PBEsol on HSE06 geometries run on monoclinic HfO2, substitutional Mo impurity at the Hf site (Mo_Hf), charge +1, spin 1/2, about C1 symmetry, nucleus: Mo with 7 O at 1.89 to 2.26 Å, part of the defect and with the most spin (remark: transition-metal guests' couplings missed their lab check; the orbital term is left out, and may be large) finished: isotropic ⁹⁵Mo hyperfine coupling a = 58.9 MHz, axial ⁹⁵Mo hyperfine coupling b (A∥ = a + 2b) = -33.6 MHz